First-principles data

| compound | case | method | remark | highest kinetic energy reached by any atom except the primary knock-on atom after a recoil of 17.2 eV [eV] |
|---|---|---|---|---|
| Si2N2O | primary knock-on oxygen atom, Si2N2O-type structure (a > b > c), 2 Si neighbours, 200 atoms, 0 K, knock-on launched ≈3° from [001], 79° off the nearest bonded-neighbour direction, 0.2 Å impact parameter with the O atom 4.8 Å ahead | r2SCAN molecular dynamics | may be off, as a trajectory didn't conserve energy well | 1.9 |